Within DFT (r2SCAN), Ge3Sb4 (P31c) is found to have a V/N of 31.6 Å³/atom.
CaBi2Pb (P4/mmm) was studied in DFT (PBEsol), where its electronic DOS in a window of about ±0.2 eV centered on the Fermi energy equals 0.598 states/eV per atom and its mean Fermi speed equals 6.818 10⁵ m/s.